First-principles data

Within r²SCAN, the (211) surface of Na4IrPt6Ga6 (Im-3m) is found to have a surface energy γ of 0.9 J m⁻².
The (2 1 0) surface plane of ordered In0.25Ga0.75Sb (Pmn21, #31) was studied in r²SCAN, where its surface energy γ equals 0.4 J m⁻².
Ge2Nb7N6 (P-6m2) was studied in r²SCAN, where its density equals 8.13 g cm⁻³, its decomposition energy (negative if stable) equals 122 meV per atom, its atomisation energy per atom equals 6.44 eV per atom and its density of states at the Fermi level equals 0.27 per eV per atom.
Within r2SCANh, Mg7Cd8SnSi16P32 (P2, #3) is found to have a calculated E_gap of 0.9 eV.
CdIn32Sn8S31 (P1, #1) was studied in HSEsol, where its E_f equals -0.6 eV per atom.
A neutral O vacancy in X2-Lu2SiO5 (C2/c) was studied in r²SCAN, where its change in total supercell magnetisation on introducing a vacancy equals 0.00 μB.
Within an optimally tuned hybrid (PBE-based, with a spin-orbit correction), HgAl2S4 (Pc) is found to have an offset of the lowest direct gap above the band gap, calculated with the optimally tuned hybrid of 0.00 eV.
Within r²SCAN, Rb2Sr2GeNb2O10 (Ccce, #68) is found to have an area-weighted mean surface energy from the Wulff construction of 0.33 J m⁻², a percentage area of the main crystallographic form in the equilibrium habit of 74 %, a flatness of the equilibrium crystal shape of 5.11 and an energy of formation for a particle 5 nanometres in size of -2.681 eV per atom.
Within r2SCAN+rVV10, the (001) surface of InGa2Te3 (C2/m) is found to have an ionization potential of 5.3 eV.
Within r²SCAN, the (10-12) surface plane of Co3Ni2BeGe3 (P63/mcm, #193) is found to have a workfunction of 4.6 eV.
As measured, FeAsO4 (monoclinic, P21/c) has a density of 4.32 g/cm³ (single crystal, specific gravity). ferric arsenate (FeAsO4) (P-1, #2) was studied in r2SCAN+U+rVV10, where its density equals 4.15 g cm⁻³ and its decomposition energy (negative if stable) equals 38 meV per atom.
A neutral K-site vacancy in KMg2V4Si8O24 (C2/m, #12) (K-rich) was studied in r²SCAN, where its E_form equals 1.4 eV.